an unsupported (101) nanosheet comprising 6 cationic layers of t-ZrO2 (P42/nmc) (indexed on a 3.6 × 3.6 × 5.2 Å cell, with 2 H2O taken up on each face, doped with 2 Gd for Zr and 1 O vacancy per 45 Å² cell, dopants in the second cation layer) was studied in LDA on r²SCAN+rVV10 geometries (remark: the same calculation in r2SCAN+rVV10 missed its lab check; includes a lasting rearrangement of the host), where its segregation energy from the film's middle (negative if favorable) equals -0.313 eV per Gd.
Within r²SCAN on r²SCAN+rVV10 geometries, a free-standing HfO2 slab (parent phase: monoclinic P21/c, orientation: (-111), cation layers: 6) (clean film with 2 Gd on the Hf sublattice and 1 O vacancy per cell (A = 44 Å²), Gd in the second-outermost cation layer) (remark: the same calculation in r2SCAN+rVV10 missed its lab check; includes a move of the O vacancy to the surface) is found to have a segregation energy from the film's middle (negative if favorable) of -0.485 eV per Gd.